AlIn₂PdPt₂Zr₃ (space group Amm2, no. 38) / r²SCAN / imaginary part of the interband dielectric function at 3 eV 14 / imaginary part of the interband dielectric function at 5 eV 11
CSc₄Se₃ (space group I4/mmm, no. 139) / r²SCAN / imaginary part of the interband dielectric function at 3 eV 6.1 / imaginary part of the interband dielectric function at 5 eV 9.0
Al₂NaRbSi₂ (space group P4mm, no. 99) / r²SCAN / imaginary part of the interband dielectric function at 3 eV 23 / imaginary part of the interband dielectric function at 5 eV 7.6
CoCuTe₄ (space group C2/m, no. 12) / r²SCAN / imaginary part of the interband dielectric function at 3 eV 11 / imaginary part of the interband dielectric function at 5 eV 5.7